{"formula": "Heusler MnCo2Si", "sg": "Fm-3m", "case": "-0.5% biaxial strain in the (001) plane", "xc": "r²SCAN", "lowest optical phonon frequency at Γ (imaginary shown as negative) [cm⁻¹]": 271.6}
{"formula": "Sr4SbPBr2", "sg": "I-4m2, tetragonal", "xc": "GGA-PBEsol", "lowest optical phonon frequency at Γ (imaginary shown as negative) [cm⁻¹]": 36.35}
{"formula": "CaAgI5Br", "sg": "P1", "xc": "GGA-PBEsol", "Θ_D (elastic) [K]": 110.5}
{"formula": "LT-TiPtGe", "case": "+0.8% isotropic strain within the (001) plane", "xc": "mBEEF", "strain energy [meV per atom]": 1.394, "average in-plane normal stress (+ tensile, − compressive) [GPa]": 1.745}
{"formula": "La3Pt6CuAu2", "sg": "C2/m, monoclinic", "xc": "r²SCAN", "bulk modulus B [GPa]": 132}
{"formula": "Ba2Ag5BiSe5S", "sg": "Cm", "xc": "SevenNet-0 (machine-learned potential)", "atomic volume [Å³/atom]": 26.6}
{"formula": "Ta6NiPt3", "sg": "Amm2", "xc": "r²SCAN", "calculated electronic band gap [eV]": 0.00}
{"formula": "MoVSi2", "sg": "P2/m, monoclinic", "case": "fixed TiVSi2 cell", "xc": "TM", "N(E) within ~0.2 eV of E_F [states/eV per atom]": 0.748, "mean Fermi speed [10⁵ m/s]": 4.900}